First-principles data

transition-state theory on r2SCAN+rVV10 gives the reaction O-H* + MoO2Cl2 → O-MoO2Cl* + HCl at a full inhibitor layer of trimethoxy(propyl)silane (bound by Si(nPr)(OMe)3 + H* → SiC5H13O2* + CH4O; 0.7 per nm²) on methylated a-SiO2 slab modeling SiOCH, bearing 2.8 Si-CH3 groups and 1.4 OH groups per nm² (1.45 nm² slab cell, gas phase at 10 Pa) (remark: not checked against measurements; one patch of a glass that a learned potential made; the slab may have a lower form; with estimated vibrations) an activation energy for reaction out of the adsorbed state from the Arrhenius equation at 400 °C of 1.18 eV, a log10 of the pre-exponential factor for the reaction from the adsorbed state in s⁻¹ at 400 °C of 13.2, a log10 of the rate constant from the adsorbed state in s⁻¹ at 400 °C of 4.4, a log10 of the backward rate constant (s⁻¹) at 400 °C of 8.3 and a log10 of the reaction probability per impingement at T = 400 °C of -9.7.